Relaxed structures from a DFT study of Ni(CH2CHCH2)2 adsorbed on Al/Ni-terminated NiAl(110) precovered with 6.4 CH3 per nm²

They can include metastable forms and reference structures, such as a clean host or a free molecule. Learned potentials proposed many of the starting structures, and made any amorphous part.

A slab (Al32C12H28Ni33), relaxed in rev-vdW-DF2 with the first 32 atoms held:
105
Lattice="9.9787 0 0 -3.3262 9.408 0 0 0 25" pbc="T T F"
Ni 0 0 6
Al 2.495 0 6
Ni 4.989 0 6
Al 7.484 0 6
Al -0.832 2.352 6
Ni 1.663 2.352 6
Al 4.158 2.352 6
Ni 6.652 2.352 6
Ni -1.663 4.704 6
Al 0.832 4.704 6
Ni 3.326 4.704 6
Al 5.821 4.704 6
Al -2.495 7.056 6
Ni 0 7.056 6
Al 2.495 7.056 6
Ni 4.989 7.056 6
Al 0.832 1.176 8.037
Ni 3.326 1.176 8.037
Al 5.821 1.176 8.037
Ni 8.316 1.176 8.037
Ni 0 3.528 8.037
Al 2.495 3.528 8.037
Ni 4.989 3.528 8.037
Al 7.484 3.528 8.037
Al -0.832 5.88 8.037
Ni 1.663 5.88 8.037
Al 4.158 5.88 8.037
Ni 6.653 5.88 8.037
Ni -1.663 8.232 8.037
Al 0.832 8.232 8.037
Ni 3.326 8.232 8.037
Al 5.821 8.232 8.037
Al 7.498 -0.001 9.99
Al 4.155 2.347 9.986
Ni 6.687 2.373 10.048
Al 0.831 4.701 9.995
Al -2.485 7.049 9.986
Ni 0.012 0.022 10.071
Al 2.494 0.002 10.076
Al -0.819 2.353 10.107
Ni 1.638 2.358 10.076
Ni -1.648 4.676 10.079
Ni 3.342 4.72 10.11
Al 5.829 4.695 10.08
Al 2.505 7.049 10.107
Ni 4.99 7.005 10.096
Ni 0.022 7.078 10.117
Ni 1.633 9.36 10.088
Al 5.826 1.169 11.938
Ni 8.267 1.135 12.049
Ni 3.329 1.202 11.963
Ni 5.027 3.449 11.958
Al 2.532 3.498 12.028
Ni 1.597 5.796 11.968
Al -0.873 5.91 12.027
Ni 6.693 5.901 11.958
Ni -1.735 8.236 11.952
Al 5.803 8.236 11.983
Ni 3.365 8.322 11.96
Ni 0.101 3.673 12.087
Al 0.774 1.22 12.226
Al 7.563 3.462 12.217
Al 4.169 5.865 12.321
Al 0.846 8.248 12.359
C 3.694 2.645 13.609
C 0.94 4.742 13.729
C -2.024 6.693 13.659
C 4.638 8.902 13.654
H 1.515 5.722 13.793
H 3.694 1.565 13.894
H 4.71 3.006 13.894
H -1.969 7.766 13.948
H 6.953 6.325 13.972
H 3.658 8.473 13.961
H 7.99 0.523 14.079
H 6.641 3.797 14.073
Ni 9.085 2.449 14.173
H 5.392 8.331 14.232
H 3.034 3.133 14.346
H 1.561 4.059 14.321
H -1.308 6.199 14.339
H 0.053 4.926 14.353
C 4.168 5.868 14.38
C 0.81 8.238 14.414
H 0.77 0.019 14.477
C 0.728 1.092 14.675
H 5.832 1.145 14.687
H 1.72 1.552 14.696
C 7.451 3.477 14.774
H 4.08 4.855 14.796
H 5.102 6.284 14.789
H 3.339 6.467 14.79
H 0.41 7.297 14.819
H 1.817 8.362 14.841
H 0.18 9.052 14.81
H 7.839 4.414 15.199
C 6.057 1.555 15.675
C -0.148 1.471 15.752
C 6.828 2.64 15.833
H 0.696 3.444 15.999
H 9.108 0.753 16.154
C -0.156 2.788 16.186
H 5.626 1.025 16.526
H 7.026 2.962 16.863
H -0.838 3.114 16.97

A slab (Al32C12H28Ni33), relaxed in rev-vdW-DF2 with the first 32 atoms held:
105
Lattice="9.9787 0 0 -3.3262 9.408 0 0 0 25" pbc="T T F"
Ni 0 0 6
Al 2.495 0 6
Ni 4.989 0 6
Al 7.484 0 6
Al -0.832 2.352 6
Ni 1.663 2.352 6
Al 4.158 2.352 6
Ni 6.652 2.352 6
Ni -1.663 4.704 6
Al 0.832 4.704 6
Ni 3.326 4.704 6
Al 5.821 4.704 6
Al -2.495 7.056 6
Ni 0 7.056 6
Al 2.495 7.056 6
Ni 4.989 7.056 6
Al 0.832 1.176 8.037
Ni 3.326 1.176 8.037
Al 5.821 1.176 8.037
Ni 8.316 1.176 8.037
Ni 0 3.528 8.037
Al 2.495 3.528 8.037
Ni 4.989 3.528 8.037
Al 7.484 3.528 8.037
Al -0.832 5.88 8.037
Ni 1.663 5.88 8.037
Al 4.158 5.88 8.037
Ni 6.653 5.88 8.037
Ni -1.663 8.232 8.037
Al 0.832 8.232 8.037
Ni 3.326 8.232 8.037
Al 5.821 8.232 8.037
Al 2.501 0.001 9.996
Ni 1.66 2.343 10.026
Al 4.177 2.346 10.036
Al -0.833 2.375 10.021
Ni 6.656 2.403 9.989
Al 0.804 4.696 10.002
Ni 3.316 4.697 10.013
Al 5.803 4.717 9.99
Al 7.47 0.006 10.057
Al 2.46 7.049 10.068
Ni 4.992 7.106 10.125
Ni 1.637 9.388 10.075
Ni 6.638 9.393 10.091
Ni -1.671 4.759 10.151
Ni -0.031 7.022 10.238
Al 7.469 7.072 10.198
Ni 8.345 1.209 11.928
Ni 3.355 1.188 11.966
Al 5.855 1.24 12.037
Ni 0.021 3.517 11.979
Al 2.547 3.471 12.021
Ni 5.01 3.529 11.99
Ni 1.605 5.678 11.973
Ni 6.507 5.669 12.006
Al 4.087 5.89 12.005
Ni 3.34 8.256 11.998
Ni -1.499 8.441 12.007
Al 0.803 1.215 12.066
Al 7.544 3.447 12.095
Al 0.934 8.192 12.178
Al 5.856 8.231 12.329
Al -0.96 5.946 12.377
C 2.056 0.393 13.69
C 1.509 4.33 13.709
C 5.215 5.059 13.667
C 2.018 8.215 13.944
H 3.018 0.864 13.993
H 5.14 4.018 14.044
H 3.142 8.225 13.952
H 0.553 3.894 14.066
H 1.552 5.366 14.101
H 6.157 5.471 14.088
H -1.262 8.776 14.115
H 2.308 3.779 14.25
H 4.405 5.607 14.197
H 1.275 0.941 14.26
C -1.143 6.035 14.408
C 5.756 8.374 14.367
H 1.747 7.322 14.53
H 1.733 9.11 14.521
H 5.361 9.367 14.641
H -2.044 6.595 14.695
H -1.237 5.024 14.836
H 5.075 7.621 14.794
H -0.282 6.53 14.888
H 6.732 8.251 14.858
H 4.672 1.92 15.073
H 7.317 2.215 15.06
C 4.734 2.305 16.099
C 7.17 2.622 16.071
C 5.887 3.018 16.515
H 8.056 3.065 16.528
H 3.265 7.962 16.503
H 3.774 2.506 16.58
Ni 6.131 1.109 16.902
H 0.958 8.494 17.224
H 5.814 3.677 17.387
C 3.12 8.63 17.359
H 5.202 9.224 17.353
C 1.798 8.984 17.721
C 4.221 9.399 17.797
H 1.582 9.382 18.719
H 7.551 0.446 18.794

A slab (Al32C12H28Ni33), relaxed in rev-vdW-DF2 with the first 32 atoms held:
105
Lattice="9.9787 0 0 -3.3262 9.408 0 0 0 25" pbc="T T F"
Ni 0 0 6
Al 2.495 0 6
Ni 4.989 0 6
Al 7.484 0 6
Al -0.832 2.352 6
Ni 1.663 2.352 6
Al 4.158 2.352 6
Ni 6.652 2.352 6
Ni -1.663 4.704 6
Al 0.832 4.704 6
Ni 3.326 4.704 6
Al 5.821 4.704 6
Al -2.495 7.056 6
Ni 0 7.056 6
Al 2.495 7.056 6
Ni 4.989 7.056 6
Al 0.832 1.176 8.037
Ni 3.326 1.176 8.037
Al 5.821 1.176 8.037
Ni 8.316 1.176 8.037
Ni 0 3.528 8.037
Al 2.495 3.528 8.037
Ni 4.989 3.528 8.037
Al 7.484 3.528 8.037
Al -0.832 5.88 8.037
Ni 1.663 5.88 8.037
Al 4.158 5.88 8.037
Ni 6.653 5.88 8.037
Ni -1.663 8.232 8.037
Al 0.832 8.232 8.037
Ni 3.326 8.232 8.037
Al 5.821 8.232 8.037
Ni 0.011 0.029 10.029
Ni 1.646 2.332 10.042
Al 4.149 2.323 9.968
Al -0.831 2.362 10.009
Ni 6.667 2.394 10.026
Al 5.822 4.698 10.039
Ni 4.994 7.036 10.049
Al -0.814 9.394 10.045
Al 4.177 9.406 9.972
Al 0.835 4.727 10.065
Ni 3.35 4.683 10.075
Al -2.471 7.032 10.082
Al 2.507 7.043 10.111
Ni 1.644 9.318 10.119
Ni -1.659 4.742 10.167
Ni 0.037 7.03 10.29
Ni 3.347 1.209 11.933
Al 5.861 1.163 11.926
Ni 8.328 1.185 11.925
Ni 4.962 3.398 11.913
Ni 0.011 3.479 11.925
Ni -1.643 8.294 11.933
Ni 6.568 5.782 12.023
Al 5.896 8.227 12.012
Ni 3.492 8.352 11.969
Al 2.452 3.506 12.06
Ni 1.76 5.815 12.091
Al 4.149 5.874 12.15
Al 7.552 3.463 12.167
Al 0.8 1.177 12.291
Al -0.818 5.855 12.41
Al 0.899 8.245 12.409
C 3.675 2.605 13.622
C 4.592 8.766 13.733
H 3.656 1.532 13.905
C 5.374 5.709 13.876
H 4.647 2.969 14.009
H 6.453 5.913 14.041
H 7.985 0.396 14.104
Ni 9.085 2.33 14.07
C 2.291 5.671 14.053
H 3.688 8.311 14.182
H 5.455 8.258 14.209
H 2.907 3.077 14.264
H 6.771 3.68 14.263
H 6.685 1.91 14.441
H 5.162 4.758 14.373
H 2.979 4.912 14.441
C -1.189 6.173 14.397
C 0.938 8.682 14.413
H 1.308 5.465 14.49
H 4.858 6.487 14.454
H 2.641 6.627 14.46
H 4.97 0.092 14.638
H 1.824 1.33 14.597
H -1.818 7.062 14.568
C 0.789 0.992 14.69
H -2.617 9.309 14.675
C 7.24 2.812 14.761
H -1.697 5.295 14.82
H -0.057 8.989 14.77
H -0.263 6.326 14.965
H 1.241 7.819 15.02
H 0.888 3.614 15.303
C 0.02 1.67 15.701
C 0.067 3.063 15.769
C 7.102 2.992 16.217
H 9.305 1.116 16.342
H -0.508 3.604 16.517
H 7.278 4.001 16.608
H 6.551 1.002 16.734
C 6.756 2.02 17.079
H 6.649 2.214 18.146

A slab (Al32C12H28Ni33), relaxed in rev-vdW-DF2 with the first 32 atoms held:
105
Lattice="9.9787 0 0 -3.3262 9.408 0 0 0 25" pbc="T T F"
Ni 0 0 6
Al 2.495 0 6
Ni 4.989 0 6
Al 7.484 0 6
Al -0.832 2.352 6
Ni 1.663 2.352 6
Al 4.158 2.352 6
Ni 6.652 2.352 6
Ni -1.663 4.704 6
Al 0.832 4.704 6
Ni 3.326 4.704 6
Al 5.821 4.704 6
Al -2.495 7.056 6
Ni 0 7.056 6
Al 2.495 7.056 6
Ni 4.989 7.056 6
Al 0.832 1.176 8.037
Ni 3.326 1.176 8.037
Al 5.821 1.176 8.037
Ni 8.316 1.176 8.037
Ni 0 3.528 8.037
Al 2.495 3.528 8.037
Ni 4.989 3.528 8.037
Al 7.484 3.528 8.037
Al -0.832 5.88 8.037
Ni 1.663 5.88 8.037
Al 4.158 5.88 8.037
Ni 6.653 5.88 8.037
Ni -1.663 8.232 8.037
Al 0.832 8.232 8.037
Ni 3.326 8.232 8.037
Al 5.821 8.232 8.037
Al 2.507 0.017 9.997
Ni 4.973 0.008 9.995
Al 7.488 0.004 10.045
Ni 6.634 2.348 10.021
Al 9.128 2.347 9.97
Al 5.802 4.697 9.984
Al 2.493 7.04 10.034
Al 4.149 2.345 10.071
Ni 1.646 2.387 10.082
Ni -1.66 4.74 10.127
Al 0.823 4.718 10.113
Ni 3.324 4.68 10.073
Ni 5.03 7.084 10.079
Ni 6.64 9.391 10.099
Ni -0.013 7.047 10.154
Al -2.479 7.07 10.165
Ni -0.08 3.363 11.941
Ni 3.366 8.229 11.927
Al 0.88 1.159 12.019
Ni 3.369 1.161 12.019
Ni 8.354 1.178 11.951
Ni 5.026 3.498 11.992
Al 7.482 3.457 12.01
Ni 6.574 5.692 11.961
Ni 1.755 5.89 12.048
Al 4.175 5.908 12.028
Ni -1.469 8.38 12
Al 5.826 1.137 12.11
Al 0.977 8.218 12.075
Al 2.507 3.525 12.182
Al -0.855 5.908 12.305
Al 5.87 8.215 12.307
C 1.978 0.323 13.698
C 8.668 2.676 13.654
C 5.36 5.06 13.659
C 2.05 4.555 13.941
H 8.55 1.63 14.007
H -0.338 3.04 14.04
H 5.229 4.014 14.018
H 6.346 5.396 14.042
H 1.727 5.63 13.991
H 2.941 0.717 14.081
H -1.424 8.682 14.063
H 7.905 3.253 14.217
H 4.621 5.659 14.23
H 1.194 0.875 14.259
C -0.982 6.015 14.34
C 5.7 8.249 14.344
H 1.259 4.01 14.475
H 2.963 4.505 14.552
H 4.653 8.015 14.599
H -1.908 6.518 14.655
H -0.143 6.609 14.734
H -0.949 5.037 14.844
H 5.912 9.247 14.759
H 6.352 7.529 14.863
H 6.4 2.065 15.232
H 3.796 2.322 15.195
H 1.648 7.865 15.404
C 6.321 2.203 16.317
C 3.878 2.384 16.287
C 1.595 8.209 16.446
H -0.553 8.532 16.363
H 3.755 8.364 16.602
Ni 4.984 0.749 16.669
H 2.952 2.624 16.813
H 7.266 2.308 16.852
C 5.125 2.701 16.879
C 0.353 8.658 16.957
C 2.801 8.555 17.095
H 5.143 3.079 17.908
H 0.193 8.722 18.04
H 2.842 8.626 18.188

A slab (Al32C12H28Ni33), relaxed in rev-vdW-DF2 with the first 32 atoms held:
105
Lattice="9.9787 0 0 -3.3262 9.408 0 0 0 25" pbc="T T F"
Ni 0 0 6
Al 2.495 0 6
Ni 4.989 0 6
Al 7.484 0 6
Al -0.832 2.352 6
Ni 1.663 2.352 6
Al 4.158 2.352 6
Ni 6.652 2.352 6
Ni -1.663 4.704 6
Al 0.832 4.704 6
Ni 3.326 4.704 6
Al 5.821 4.704 6
Al -2.495 7.056 6
Ni 0 7.056 6
Al 2.495 7.056 6
Ni 4.989 7.056 6
Al 0.832 1.176 8.037
Ni 3.326 1.176 8.037
Al 5.821 1.176 8.037
Ni 8.316 1.176 8.037
Ni 0 3.528 8.037
Al 2.495 3.528 8.037
Ni 4.989 3.528 8.037
Al 7.484 3.528 8.037
Al -0.832 5.88 8.037
Ni 1.663 5.88 8.037
Al 4.158 5.88 8.037
Ni 6.653 5.88 8.037
Ni -1.663 8.232 8.037
Al 0.832 8.232 8.037
Ni 3.326 8.232 8.037
Al 5.821 8.232 8.037
Al 9.134 2.314 10.029
Al 4.145 2.361 9.982
Ni 6.669 2.377 10.038
Al 0.843 4.714 10.016
Al -2.468 7.042 9.983
Al 4.173 9.406 9.99
Ni 0.026 0.005 10.071
Ni 1.638 2.348 10.056
Ni -1.654 4.676 10.055
Ni 3.342 4.734 10.13
Al 5.824 4.702 10.097
Ni 4.994 7.011 10.112
Ni 0.037 7.077 10.137
Al 2.508 7.051 10.132
Al -0.824 9.406 10.092
Ni 1.639 9.364 10.103
Al 5.834 1.191 11.95
Ni -0.027 3.484 11.899
Ni 8.283 1.163 12.03
Ni 3.349 1.255 11.951
Ni 4.979 3.45 11.968
Ni 6.743 5.929 11.954
Ni -1.726 8.192 11.958
Al 5.813 8.248 11.999
Ni 3.38 8.347 11.975
Al 2.442 3.538 12.054
Al -0.793 5.833 12.06
Ni 1.611 5.797 12.062
Al 0.8 1.191 12.243
Al 7.527 3.484 12.211
Al 4.179 5.882 12.359
Al 0.855 8.258 12.382
C 3.657 2.682 13.607
C -1.967 6.71 13.635
C 4.634 8.932 13.666
H 3.684 1.623 13.932
H 4.644 3.098 13.92
H -1.883 7.786 13.917
C 1.436 5.497 14.043
H 7.038 6.356 14.017
H 3.637 8.532 13.964
H 8.011 0.549 14.093
Ni -0.817 2.488 14.14
H 6.714 3.825 14.12
H 5.365 8.332 14.246
H 2.931 3.169 14.283
H -1.21 6.211 14.267
H 1.999 4.639 14.427
H 0.414 5.353 14.421
C 4.449 5.845 14.399
C 0.72 8.497 14.417
H 1.862 6.382 14.522
H 1.791 1.401 14.616
H -2.648 9.375 14.559
C 0.758 1.05 14.665
H 5.757 1.353 14.738
H 5.493 5.969 14.721
H 0.179 9.402 14.726
C 7.562 3.529 14.78
H 4.116 4.892 14.83
H 3.863 6.634 14.891
H 0.198 7.652 14.885
H 1.722 8.543 14.873
H 7.958 4.467 15.192
C -0.015 1.603 15.746
C 6.159 1.639 15.713
H 0.933 3.542 15.663
C 7.037 2.646 15.847
C 0.077 2.963 16.012
H 9.234 0.979 16.271
H 5.822 1.05 16.566
H -0.515 3.427 16.8
H 7.419 2.842 16.855

A slab (Al32C12H28Ni33), relaxed in rev-vdW-DF2 with the first 32 atoms held:
105
Lattice="9.9787 0 0 -3.3262 9.408 0 0 0 27.5" pbc="T T F"
Ni 0 0 6
Al 2.495 0 6
Ni 4.989 0 6
Al 7.484 0 6
Al -0.832 2.352 6
Ni 1.663 2.352 6
Al 4.158 2.352 6
Ni 6.652 2.352 6
Ni -1.663 4.704 6
Al 0.832 4.704 6
Ni 3.326 4.704 6
Al 5.821 4.704 6
Al -2.495 7.056 6
Ni 0 7.056 6
Al 2.495 7.056 6
Ni 4.989 7.056 6
Al 0.832 1.176 8.037
Ni 3.326 1.176 8.037
Al 5.821 1.176 8.037
Ni 8.316 1.176 8.037
Ni 0 3.528 8.037
Al 2.495 3.528 8.037
Ni 4.989 3.528 8.037
Al 7.484 3.528 8.037
Al -0.832 5.88 8.037
Ni 1.663 5.88 8.037
Al 4.158 5.88 8.037
Ni 6.653 5.88 8.037
Ni -1.663 8.232 8.037
Al 0.832 8.232 8.037
Ni 3.326 8.232 8.037
Al 5.821 8.232 8.037
Ni 0.011 0.007 10.011
Ni 5.04 0.019 10.044
Al -0.822 2.334 9.999
Al 5.85 4.693 9.982
Ni 5.005 7.022 10.02
Al 2.498 7.053 9.979
Al 4.169 9.389 10.031
Al 2.499 0.008 10.051
Ni 6.65 2.342 10.068
Ni 1.714 2.359 10.147
Al 4.18 2.354 10.075
Ni -1.649 4.706 10.124
Al 0.85 4.702 10.138
Ni 3.329 4.663 10.123
Ni -0.051 7 10.119
Al -2.481 7.052 10.103
Ni 8.321 1.14 11.941
Ni -0.07 3.38 11.932
Ni 5.052 3.659 11.944
Al 0.794 8.265 11.945
Ni 3.402 1.195 11.998
Ni 6.576 5.823 11.982
Al 4.146 5.921 12.029
Ni 1.736 6.056 11.98
Ni 3.337 8.227 11.957
Al 5.827 8.225 12.039
Al 0.816 1.121 12.135
Al 7.51 3.452 12.118
Ni -1.667 8.297 12.075
Al 5.858 1.139 12.21
Al 2.448 3.541 12.349
Al -0.806 5.85 12.35
C 6.257 4.346 13.672
C 3.02 6.732 13.693
C 4.637 1.081 13.929
H 3.531 1.236 13.983
H 5.279 3.969 14.037
H 6.327 5.404 14.016
H 3.133 7.788 14.021
C -2.079 8.976 13.989
H 2.035 6.38 14.059
H 0.98 0.601 14.31
H 7.02 3.807 14.275
H 3.769 6.162 14.281
H 4.838 0.127 14.444
C 2.339 3.579 14.389
C -0.766 5.745 14.388
H -2.857 8.345 14.449
H 5.046 1.896 14.546
H -1.119 8.761 14.481
H 1.667 4.371 14.745
H -0.593 4.714 14.737
H 1.939 2.626 14.77
H -1.716 6.103 14.816
H 0.035 6.383 14.796
H 3.324 3.73 14.861
H 7.625 1.021 15.762
H 0.044 1.29 16.312
C 7.951 1.932 16.28
C -0.666 2.05 16.642
H 5.914 2.539 16.733
C 6.972 2.762 16.881
H -0.23 3.029 16.872
H 7.202 3.808 17.118
Ni 8.105 1.804 18.235
H 5.672 9.195 19.32
H 6.461 0.592 19.601
C 9.241 0.826 19.569
H 0.323 1.034 19.714
C 6.91 1.564 19.832
C 8.276 1.658 20.186
H 6.213 2.329 20.175
H 8.621 2.563 20.699

A slab (Al32C6H18Ni32), relaxed in rev-vdW-DF2 with the first 32 atoms held:
88
Lattice="9.9787 0 0 -3.3262 9.408 0 0 0 25" pbc="T T F"
Ni 0 0 6
Al 2.495 0 6
Ni 4.989 0 6
Al 7.484 0 6
Al -0.832 2.352 6
Ni 1.663 2.352 6
Al 4.158 2.352 6
Ni 6.652 2.352 6
Ni -1.663 4.704 6
Al 0.832 4.704 6
Ni 3.326 4.704 6
Al 5.821 4.704 6
Al -2.495 7.056 6
Ni 0 7.056 6
Al 2.495 7.056 6
Ni 4.989 7.056 6
Al 0.832 1.176 8.037
Ni 3.326 1.176 8.037
Al 5.821 1.176 8.037
Ni 8.316 1.176 8.037
Ni 0 3.528 8.037
Al 2.495 3.528 8.037
Ni 4.989 3.528 8.037
Al 7.484 3.528 8.037
Al -0.832 5.88 8.037
Ni 1.663 5.88 8.037
Al 4.158 5.88 8.037
Ni 6.653 5.88 8.037
Ni -1.663 8.232 8.037
Al 0.832 8.232 8.037
Ni 3.326 8.232 8.037
Al 5.821 8.232 8.037
Al 2.502 0.002 9.995
Ni 1.661 2.345 10.023
Al 4.178 2.346 10.035
Al -0.832 2.375 10.021
Ni 6.656 2.399 9.989
Al 0.804 4.698 10.002
Ni 3.317 4.699 10.012
Al 5.803 4.714 9.99
Al 7.471 0.003 10.057
Al 2.461 7.05 10.069
Ni 4.993 7.1 10.126
Ni 1.637 9.388 10.077
Ni 6.638 9.39 10.091
Ni -1.669 4.758 10.152
Ni -0.03 7.026 10.238
Al 7.47 7.071 10.2
Ni 8.347 1.205 11.925
Ni 3.357 1.191 11.965
Al 5.858 1.239 12.041
Ni 0.026 3.521 11.981
Al 2.546 3.474 12.015
Ni 5.008 3.525 11.992
Ni 1.607 5.687 11.971
Ni 6.501 5.662 12.008
Al 4.087 5.886 12.011
Ni 3.34 8.252 12
Ni -1.492 8.445 12.006
Al 0.804 1.215 12.06
Al 7.547 3.442 12.092
Al 0.939 8.191 12.189
Al 5.859 8.225 12.327
Al -0.962 5.949 12.371
C 2.06 0.402 13.685
C 1.483 4.326 13.694
C 5.216 5.043 13.684
H 3.022 0.878 13.987
H 0.524 3.895 14.048
C 2.01 8.242 13.967
H 3.131 8.239 13.985
H 5.144 3.996 14.051
H 1.528 5.363 14.084
H 6.157 5.46 14.101
H -1.256 8.787 14.115
H 2.275 3.772 14.241
H 4.404 5.59 14.212
H 1.277 0.95 14.251
C -1.158 6.032 14.4
C 5.752 8.385 14.362
H 1.723 9.155 14.516
H 1.723 7.364 14.567
H 5.375 9.388 14.621
H -2.057 6.598 14.683
H -1.259 5.02 14.827
H 5.055 7.651 14.796
H -0.298 6.519 14.888
H 6.724 8.25 14.858
